gas-phase reaction ZnH(OH) → Zn + H2O by transition-state theory on r2SCAN-D4//PBE0-D3(BJ) (remark: not checked against measurements; the program warned about an electronic state) -> log10 k∞ (s⁻¹) at 200 °C -15.2, log10 k∞ (s⁻¹) at 300 °C -10.0, log10 k∞ (s⁻¹) at 400 °C -6.4
gas-phase reaction Al(nPr)3 → AlH(nPr)2 + propene by transition-state theory on ωB97M-V//PBE0-D3(BJ) (remark: not checked against measurements) -> log10 k∞ (s⁻¹) at 200 °C 0.1, log10 k∞ (s⁻¹) at 300 °C 2.4, log10 k∞ (s⁻¹) at 400 °C 4.1
gas-phase reaction AlH2(SH) → AlH + H2S by transition-state theory on CCSD(T)//PBE0-D3(BJ) (remark: not checked against measurements) -> log10 k∞ (s⁻¹) at 200 °C -17.2, log10 k∞ (s⁻¹) at 300 °C -11.8, log10 k∞ (s⁻¹) at 400 °C -8.0
the gas-phase reaction Lu(OiPr)3 → LuH(OiPr)2 + Me2CO by transition-state theory on PBE0-D3(BJ) (remark: not checked against measurements; the saddle lies below the separated products) -> log10 k∞ (s⁻¹) at 200 °C -5.0, log10 k∞ (s⁻¹) at 300 °C -0.7, log10 k∞ (s⁻¹) at 400 °C 2.2